First-principles data

GeSnSSe$_3$, freestanding sheet by r²SCAN+SOC (remark: doubtful) -> ionization potential (IP) 6.21 eV
SnGeSc4Se4Te4, 2D sheet by DFT-PBEsol (remark: doubtful) -> ionization potential (IP) 4.89 eV